Simulation summary

| compound | space group | case | theory | remark | isotropic ⁶⁷Zn hyperfine coupling a [MHz] | axial ⁶⁷Zn hyperfine coupling b (A∥ = a + 2b) [MHz] |
|---|---|---|---|---|---|---|
| zinc oxide | - | (Va(Zn)–Ag(Zn)) defect complex, charge 0, spin 1/2, about Cs symmetry, nucleus: Zn with 4 O at 1.97 to 1.98 Å, 2.99 Å from the atom with the most spin | PBEsol on HSE06 geometries | not a gapped ground state in this method; the isotropic part lacks core polarization | -3.70 | -0.01 |
| alpha-Al2O3 | R-3c | Zn on Al's site next to Zn on Al's site, charge -1, spin 1/2, about C1 symmetry, nucleus: Zn with 6 O at 1.93 to 2.16 Å, part of the defect, 1.96 Å from the atom with the most spin | HSE | HSE06, which gave the structure, may spread the hole too far; the isotropic part lacks core polarization | -28.4 | 6.88 |
| monoclinic IGZO | P2/m | (W(In)–Li(Zn)) defect complex, Ga and Zn ordered in rows, charge +1, spin 1/2, on the In site with 6 O at a mean 2.19 Å, about C1 symmetry, nucleus: Zn with 4 O at 1.94 to 2.06 Å, 3.51 Å from the atom with the most spin | PBEsol on HSE06 geometries | sensitive to the k-mesh; the isotropic part lacks core polarization | 3.73 | 0.29 |